Simulation summary

| Formula | Space group | System | Theory | Remark | Static dielectric constant |
|---|---|---|---|---|---|
| Sr2HfPtO6 | C2/m | +3% biaxial strain in the (001) plane | r²SCAN | - | 22.4 |
| tetragonal KNa4CuO2Se | P4/mmm | [001] axis strained uniaxially by +1.5% | r²SCAN | - | 7.7 |
| rhombohedral Be2CdZn2S5 | R3m | under 4 GPa pressure | r²SCAN | - | 8.2 |
| triclinic ordered InPSTe0.5Se2.5 | P1 | - | GGA-PBEsol | doubtful | 12.3 |
| monoclinic CdSnO3 | P2_1/m | uniaxial ε_[010] = -2.25%, ε⊥ = 0 | r²SCAN | - | 9.1 |
| rhombohedral InAlO3 | R3m | - | GGA-PBEsol | - | 10.2 |
| monoclinic ordered Ba0.2Ca0.8Te | C2/m | under biaxial strain of -4.5% in the (001) plane | GGA-PBEsol | - | 12.8 |
| monoclinic Y2Se3 | C2/m | - | GGA-PBEsol | - | 17.8 |